Simulation summary

Crystal, Space group, measured, Method, Result
tetragonal Li2CaSiO4, "I-42m, No. 121", -, DFT (PBEsol), crystal density 2.98 g cm⁻³
ThCo4B, P6/mmm, -, r2SCAN meta-GGA, crystal density 10.49 g cm⁻³; E_compound − E_competing phases 33 meV atom⁻¹; energy of cohesion 5.38 eV per atom; N(E_F) 0.84 per eV per atom
FeTh2Se5, C2/c, -, r2SCAN meta-GGA, crystal density 7.70 g cm⁻³; energy of cohesion 5.25 eV per atom
tetragonal CeW4B4, "P42/n, No. 86", -, DFT (PBE), crystal density 12.30 g cm⁻³; E_compound − E_competing phases 121 meV atom⁻¹; energy of cohesion 7.25 eV per atom; N(E_F) 0.38 per eV per atom
tetragonal ScAg4, "I4/m, No. 87", -, DFT (PBE), crystal density 8.67 g cm⁻³; E_compound − E_competing phases -22 meV atom⁻¹; energy of cohesion 3.06 eV per atom; N(E_F) 0.39 per eV per atom
CrCl2, P21/c, "CrCl2 (Pnnm): density = 2.88 g/cm³ (298 K), cohesive energy = 3.58 eV per atom (heats of formation)", r²SCAN+rVV10, crystal density 3.00 g cm⁻³; E_compound − E_competing phases -28 meV atom⁻¹; energy of cohesion 3.57 eV per atom
monoclinic Co3NiSi2, "P21/m, No. 11", -, r2SCAN meta-GGA, crystal density 7.71 g cm⁻³; E_compound − E_competing phases 10 meV atom⁻¹; energy of cohesion 5.06 eV per atom; N(E_F) 0.42 per eV per atom
K2CuSb, Cmcm, -, DFT (PBE), crystal density 3.27 g cm⁻³; E_compound − E_competing phases 1 meV atom⁻¹; energy of cohesion 2.31 eV per atom